First-principles data

Compound  Space group  Theory  Remark  Mean electron mass [m_e]
Cs₄BeAs₂  R3̄m  PBEsol  -  0.29
Ga2Al2BN5  R3m  r²SCAN  -  0.43
RbZnSbCl₆  P312  r²SCAN+rVV10  -  1.26
LiBTiO₄  I4̄  PBEsol  -  3.37
Cs₂SrRuO₆  Fm3̄m  HSEsol  -  0.77
SrSn₄Se₃S₂  Immm  r²SCAN  doubtful  0.18
RaAuTeF  P4/nmm  EV93  -  0.34
Ag₂ScF₅  Immm  optPBE-vdW  -  0.63
NaKPdC₂  P3m1  EV93  -  0.36
BaTa₂O₆  P3̄1m  LDA  doubtful  1.95
KCdP  P6̄m2  PBEsol+D3(BJ)  -  0.06
SrCdSbH  P3m1  r²SCAN  -  0.25